At the rev-vdW-DF2//r2SCAN+rVV10 level, SiMe3(OMe) adsorbed on amorphous Si3N4 with 4.3 NH2 and 4.3 NH per nm² (coverage 0.86 per nm², intact) (remark: not checked against measurements; one small patch, and a learned potential made the glass; the surface is metastable, as it has a lower form) shows an adsorption energy (negative if bound) of -0.61 eV. At the DFT (PBEsol) level, Mo(110) with 25% of its top-layer atoms replaced by Si (remark: the added element's arrangement is assumed) shows an electron work function of 4.5 eV. At the rev-vdW-DF2//r2SCAN+rVV10 level, AlMe3 adsorbed on bare anatase TiO2(001) (coverage 0.78 per nm², intact) (remark: not checked against measurements; the real surface's reconstruction is left out; at best metastable, as a reacted form is lower in r2SCAN+rVV10; a bond of the surface opens) shows an adsorption energy referenced to half a gas-phase Al2Me6 dimer of -1.68 eV. At the HSE06 on r2SCAN geometries level, an O atom (bonded to 1 In, 1 Ga and 1 Zn; 3.64 Å from the defect) at an O vacancy (charge +2; the missing O was bonded to 2 In, 1 Ga and 1 Zn; nearest metals In at 2.4 Å, In at 2.5 Å, Zn at 2.5 Å, Ga at 2.9 Å and Ga at 3.4 Å) in amorphous InGaZnO₄ generated with a cooling rate of 3 K/ps (remark: such values missed their lab check; a learned potential made the glass) shows a C_Q (e²qQ/h) of ¹⁷O of 4.64 MHz. At the r2SCAN+rVV10 level, the etch step (*O)Si(CH3)3 + HF(g) + NH3(g) → (*O)SiF(CH3)2 + CH4(g) + NH3(g) (HF replacing CH3, with NH3 as the proton's relay) on trimethylsilylated α-cristobalite SiO₂(101) with 2.4 OSiMe3 and 2.4 OH per nm² (1.63 nm² cell) (remark: not checked against measurements; a better way to the gas may need less) shows a combined desorption energy of the two gas-phase products of 0.66 eV. According to DFT (r2SCAN), Al on Mo's site in a stack of amorphous Al2O3 between Mo(110) electrodes (in the electrode's outer plane at interface 1, at a site bonded to 3 Al + 10 Mo, 8.9×10¹³ per cm²) (remark: one site in one model; not checked against measurements) has a formation energy at the electrode's Fermi level (against fcc Al and bcc Mo) of -0.59 eV. According to HSE06//r2SCAN+rVV10, a restructured amorphous Al₂O₃ surface bearing OH groups following uptake of 7.2 HCl per nm² (1.11 nm² cell) (remark: a rebuilt layer, which a real surface needn't reach; one patch of a glass that a learned potential made) has an E_HOMO of the slab's top half (vs. vacuum level) of -8.59 eV and a conduction band minimum of the slab's upper half relative to vacuum of -2.37 eV. According to PBEsol on r2SCAN geometries, dissolved Ti in Cu [Fm-3m] (remark: the same calculation in r2SCAN missed its lab check on differences between solutes) has an activation energy for vacancy-mediated diffusion at equilibrium, referenced to the most stable site of 1.94 eV. At the LC-ωPBE-D3(BJ)/SMD//B3LYP-D4 level, the aqueous cleavage of the Si-C bond of SiF3-CH3 (a cluster model of a low-k organosilicate) by acid hydrolysis with H3O⁺ (1 further explicit water, etchant at 1 mol/L, associative path) (remark: this method missed its lab check; no saddle was found, so a constrained structure stands in for it; in ωB97M-V/SMD it lies below a neighboring minimum, so is no barrier from that side; with so few waters the separated reactants lie too high, so the etchant seems too reactive) shows a Gibbs free energy of the first transition state (Si-O bond formation) relative to the separated reactants at 25 °C of 79.6 kJ mol⁻¹. According to scalar-relativistic PBE0, a neutral S atom interacting with a neutral In atom in vacuum (lowest electronic state found, head-on collision, by centre-of-mass energy) (remark: not checked against measurements) has a minimum internuclear distance at a collision energy of 1000 eV of 0.567 Å and a minimum internuclear distance at a collision energy of 3000 eV of 0.384 Å. At the r2SCAN+rVV10 level, a gain peak (mostly the N-C stretch of CH2 bonded to C and N) in the infrared difference spectrum (after less before, reacting groups only, field normal to the surface, 20 cm-1 line width) of the step Hf(NEtMe)4 → Hf(NEtMe)3* + NEtMe* on unpassivated Si(100) reconstructed into asymmetric dimers with p(2×2) periodicity (1.2 nm² cell) (remark: not checked against measurements; this method's intensities are noisy on Si and Ge, and weak ones by twofold or more; the product may have lower forms) shows an increase in infrared intensity per cell (equivalent single line of the same height) of 24 km/mol. At the DFT (r2SCAN) level, nitrogen incorporated interstitially at the coincidence phase boundary between (111)-oriented CoSi₂ and (111)-oriented cubic (3C) SiC with each terminated by Si (one solute atom per 1.10 nm², matched at 9:13 surface cells, rotated by 13.9°, SiC strained by 1.5% and 1.5%) (remark: this method missed its lab check; an idealized interface, with no sites tried inside the SiC) shows a Rice-Wang strengthening energy per solute atom (positive = strengthening, negative = embrittling), solute remaining on the CoSi₂ surface of 0.93 eV and a segregation-induced change in W_sep per unit area (solute staying on the CoSi₂ fracture surface) of 0.14 J m⁻². At the rev-vdW-DF2 level, an ordered monolayer of the thiol C2H6S (R-SH → RS* + ½ H2, R = ethyl) on clean Ag(111) (5.56 molecules per nm², 2 per cell) (remark: not checked against measurements) shows a work function of the unfunctionalized surface of 4.77 eV. According to RPBE//rev-vdW-DF2, CH₃CH₂CHCH adsorbed on Si-terminated PtSi(011) (axes b < a < c) (remark: the same calculation in rev-vdW-DF2 missed its lab check) has a formation energy relative to CH₄(g) and H₂(g) of 3.47 eV. According to r2SCAN-D4//ωB97X-D3(BJ), the gas-phase dissociative ionization e⁻ + InMeCl2 → InMeCl⁺ + Cl + 2 e⁻ (remark: not checked against measurements) has a 0 K thermochemical threshold energy of 10.91 eV. At the DFT (r2SCAN) level, a Zn atom (bonded to 4 O; 3.34 Å from the defect) at interstitial H (charge +1; as a hydroxyl; nearest metals Zn at 2.4 Å, Zn at 2.5 Å, Zn at 2.6 Å, Zn at 2.8 Å and Zn at 2.9 Å) in amorphous In-Ga-Zn oxide (In:Ga:Zn = 1:3:6) (remark: such values missed their lab check; a learned potential made the glass; includes a lasting rearrangement of the glass) shows a ⁶⁷Zn C_Q of -20.9 MHz and a η (EFG) of 0.53. At the DFT (r2SCAN) level, an O atom (bonded to 2 Ga and 1 Zn; 3.24 Å from the defect) at interstitial H (charge -1; as a hydroxyl; nearest metals Ga at 2.4 Å, In at 2.5 Å, Ga at 3.0 Å, In at 3.3 Å and Ga at 3.3 Å) in amorphous phase of In-Ga-Zn-O with 1:2:1 cation stoichiometry (remark: such values missed their lab check; a learned potential made the glass; metals trap two of the electrons, and in HSE06 such forms are almost never as stable as charge +1; includes a lasting rearrangement of the glass) shows a C_Q (e²qQ/h) of ¹⁷O of 5.15 MHz and a η (EFG) of 0.76. At the DFT (r2SCAN) level, GeTe [R3m, No. 160] (polar rhombohedral structure, in tension along [10-10], other stresses relaxed) (remark: past the peak, where the crystal may have given way) shows a lateral strain ε_lat normal to the plane containing the load axis and [-12-10] at 2.5% longitudinal tensile strain of -1.2 %. According to a collision-limit estimate on CCSD(T)//PBE0-D3(BJ), the gas-phase reaction Zr(iPr)(OMe)3 → Zr(OMe)3 + iPr (remark: not checked against measurements) has a maximum possible log10 k∞ at 200 °C, k∞ in s⁻¹ of -8.9, a maximum possible log10 k∞ at 300 °C, k∞ in s⁻¹ of -3.8 and a maximum possible log10 k∞ at 400 °C, k∞ in s⁻¹ of -0.2. According to HISS, interstitial F in amorphous In-Ga-Zn oxide (In:Ga:Zn = 2:3:1) (at a site where it rests at charge -1 as a fluoride ion, with F bonded to Ga at 2.02 Å, Zn at 2.11 Å, Fermi level at the conduction band minimum, against ½F2) (remark: a learned potential made the glass; not checked against measurements; one site in one model) has a formation energy in charge state -1 of -3.66 eV. According to r2SCAN+rVV10, Sr-doped m-HfO₂ (P21/c), 3.12 cat% Sr, with 1.56% compensating O vacancies (clamped to the polar phase's (111) plane at 0% biaxial strain, in its own lowest orientation, one quasi-random Hf31SrO63 cell) (remark: the monoclinic phase is strongly distorted) has a Z*(Sr), mean of 2.68 e, a Z*(Hf), mean of 5.16 e and a Z*(O), mean of -2.58 e. At the DFT (r2SCAN) level, a scandium-on-hafnium substitution paired with a nitrogen-on-oxygen substitution in baddeleyite-type HfO₂ (charge +1, at a 3-fold site of O, C1 symmetry, atom: the defect's N, with 1 O, 1 Sc and 1 Hf as neighbours) shows a highest local vibrational mode (LVM) frequency with only this atom allowed to move of 753 1/cm, an Einstein wavenumber along the intermediate principal axis (all other atoms fixed) of 548 1/cm and an Einstein wavenumber along the softest principal axis (all other atoms fixed) of 328 1/cm. At the LAK on r2SCAN geometries level, a Ga atom (bonded to 4 O at 1.79 to 1.86 Å) in amorphous Ga-Zn mixed oxide with a molar Ga-to-Zn ratio of 1:5 (defect-free, quenched sample 1) (remark: such values missed their lab check; a learned potential made the glass) shows a ⁷¹Ga quadrupole coupling constant (C_Q) of -6.7 MHz. According to binary-encounter-Bethe (BEB) theory on Hartree-Fock orbitals with an ωB97M-V threshold, gaseous SiCl2I2 (name: dichlorodiiodosilane) (remark: not checked against measurements) has a total ionization cross section at an incident electron energy of 70 eV of 18.1 Å², a total ionization cross section at an incident electron energy of 100 eV of 16.9 Å², a total ionization cross section at an incident electron energy of 200 eV of 12.6 Å², a total ionization cross section at an incident electron energy of 500 eV of 7.02 Å² and a total ionization cross section at an incident electron energy of 1000 eV of 4.16 Å². At the RPBE + a Boltzmann size-effect model level, LiPd₂Sn [Fm-3m, No. 225] (averaged over orientations, single crystal with fully diffuse surfaces) (remark: not checked against measurements; its bulk resistivity comes from a calculation that missed its lab check; the lattice has imaginary phonons at 295 K in one or more functionals) shows a ρ_film (5 nm, 295 K) of 19.0 μΩ·cm, a ρ_film (10 nm, 295 K) of 14.8 μΩ·cm, a ρ_film (20 nm, 295 K) of 12.5 μΩ·cm and a ρ_film (50 nm, 295 K) of 11.1 μΩ·cm. According to DFT (r2SCAN), an O atom (bonded to 2 In and 2 Zn; to 1 In and 2 Zn without the defect; 3.45 Å from the defect) at an O vacancy (charge +2; the missing O was bonded to 1 Ga and 2 Zn; nearest metals Zn at 2.4 Å, Ga at 2.5 Å, Zn at 2.7 Å, Zn at 3.0 Å and Zn at 3.4 Å) in amorphous phase of In-Ga-Zn-O with 5:1:3 cation stoichiometry (remark: not checked against measurements; a learned potential made the glass; includes a lasting rearrangement of the glass; without the cell's charged background, about 0.2 eV higher per unit of positive charge; with the core hole its sign may differ) has an initial-state O 1s core-level binding energy shift relative to the O average in the defect-free film of -0.50 eV and an O 1s binding energy shift in the initial-state approximation, relative to the same atom without the defect of 0.08 eV. According to r2SCAN+rVV10, single Cr atom on freestanding pristine monolayer 1T-HfS₂ (at the transition state for passing through) (remark: the spin state depends on the k-mesh) has a Hirshfeld magnetic moment of Cr of 2.56 μB and a total spin moment M_tot of 2 μB. According to HSE06 (partly with r2SCAN force constants) + T-matrix and Boltzmann transport, As on P's site in zinc-blende BP [F-43m] (neutral) (remark: the same calculation in r2SCAN missed its lab check) has a critical defect concentration for a 10% drop in κL at 300 K of 2.6e+18 cm^-3 and a critical defect concentration for a 50% drop in κL at 300 K of 5.5e+19 cm^-3. According to PBE0-D3(BJ)//ωB97X-D3(BJ), the gas-phase dissociation GeMe(OH) → GeMe + OH (remark: not checked against measurements) has a bond cleavage energy at 0 K of 4.27 eV. According to PBE0-D3(BJ)//ωB97X-D3(BJ), gas-phase ligand exchange between TaBr₅ and AlI₃ to form TaBr₄I and AlBrI₂ (remark: not checked against measurements) has an enthalpy change of the reaction at 298 K of 2.2 kJ mol⁻¹. At the DFT (r2SCAN) level, InGaZnO₄ in the R3m structure with 25% Lu occupancy of the Zn positions (dopant density 3.1×10²¹ cm⁻³) (crystal with Ga and Zn in separate layers, periodic array of neutral dopants, at the undoped r2SCAN lattice, no spin-orbit coupling) (remark: not checked against measurements) shows a band velocity at the Fermi surface normalized to the undoped band's (corrected for the dopant array's band folding) of 1, a Bloch character of the unfolded band at the Fermi energy of 97 %, a Lu contribution to the band at the Fermi level of 2.0 % and a contribution of the replaced host atom to the band at the Fermi surface before doping of 1.9 %. At the r2SCAN-D4//ωB97X-D3(BJ) level, electron-attachment-induced OH loss from gas-phase IrCl₂(OH) giving IrCl₂⁻ (remark: not checked against measurements; a ground state's spin is unsure) shows a 0 K thermochemical threshold energy of -0.20 eV.